First-principles data

When cubic ZrCrCo4 intermetallic (space group #216) is calculated with r²SCAN, the density is 7.97 g/cm³. When cubic VFeIrGa intermetallic (space group #216) is calculated with r²SCAN, the bulk modulus is 214 GPa. When orthorhombic Ca11Pd4In9 intermetallic (space group #65) is calculated with r²SCAN, the mean Bader charge (Ca) is 1.32 e, the mean Bader charge (Pd) is -1.32 e and the mean Bader charge (In) is -1.03 e. When monoclinic RbK3In2Cl6 (rubidium potassium indium chloride) (space group #12) is calculated with r2SCAN+rVV10, the electron density of states mass is 1.2 m_e, the effective density of conduction states at 300 K is 3.3e+19 per cm³, the distance to the next conduction band is 0.02 eV, the hole mass is 12 m_e, the hole density of states mass is 16 m_e and the effective density of valence states at 300 K is 1.6e+21 per cm³. We ran r²SCAN on rhombohedral MgCo2Sn4 intermetallic (space group #166) and found that its quadrupole coupling size (Co) is 17.8 MHz and its highest NQR line (Co) is 3.81 MHz. We ran r²SCAN on monoclinic NaZnUN3 (sodium zinc uranium nitride) (space group #11) and found that its mean Bader basin volume (Na) is 8.7 Å³, its mean Bader basin volume (Zn) is 12.4 Å³, its mean Bader basin volume (U) is 15.7 Å³ and its mean Bader basin volume (N) is 15.9 Å³. We ran r²SCAN on rhombohedral YRhSi2 (yttrium rhodium silicide) (space group #166) and found that its shear modulus is 47.8 GPa, its Young's modulus is 128 GPa, its Poisson ratio is 0.34, its density is 5.87 g/cm³, its hydrostatic bulk modulus is 126 GPa and its universal anisotropy index is 3.9. We ran r²SCAN on hexagonal Sc3Ag4Ge2 (scandium silver germanide) (space group #189) and found that its field gradient Vzz (Sc) is -1.30 ×10²¹ V/m², its field gradient's asymmetry (Sc) is 0.23, its quadrupole coupling size (Sc) is 6.93 MHz, its highest NQR line (Sc) is 1.48 MHz, its field gradient Vzz (Ge) is -6.93 ×10²¹ V/m² and its field gradient's asymmetry (Ge) is 0.00. When Sb4As2Se3 (space group C2/m) is calculated with r2SCAN+rVV10, the permittivity at 633 nm (ε1) is 6.9 and the permittivity at 633 nm (ε2) is 26. We ran r2SCAN shifted to the HSE06 gap on phenakite-type Be2GeO4 and found that its onset of direct absorption at 1 per μm is 6.40 eV, its theoretical onset above band gap is 0.19 eV, its onset of direct absorption at 10 per μm is 7.27 eV, its direct absorption at 589 nm is 0.00 per μm and its efficiency of an ideal solar cell 0.5 μm thick by direct absorption is 0.0 %. When tetragonal ErFe2Ge2 (erbium iron germanide) (space group #139) is calculated with r²SCAN, the mean Bader basin volume (Er) is 15.6 Å³, the mean Bader basin volume (Fe) is 13.5 Å³ and the mean Bader basin volume (Ge) is 19.7 Å³. When monoclinic Sr3Rh2Ga4 intermetallic (space group #12) is calculated with r²SCAN, the interband ε2 (0.5 eV) is 61, the interband ε2 (0.75 eV) is 44, the interband ε2 (1 eV) is 31, the interband ε2 (1.25 eV) is 21, the interband ε2 (1.5 eV) is 20 and the interband ε2 (2 eV) is 16.